First-principles data

We ran r2SCAN+rVV10 on a film of CaAl4O7(100) on GeS(100) and found that its W_sep is 0.51 J m-2, its shortest film–substrate distance is 1.88 Å and its interface dipole is -1.56 eV.

When a film of Ga2AsP(112) [zincblende (110)] on rhombohedral MoS2(0001) is calculated with r2SCAN+rVV10, the W_sep is 0.26 J m-2, the shortest film–substrate distance is 3.36 Å and the interface dipole is -0.11 eV.